Simulation summary

Q: What does r²SCAN+U give for Li6FeV3(PO4)6 (space group P1)?
A: The energy above the convex hull is 25 meV per atom and the density is 3.06 g/cc.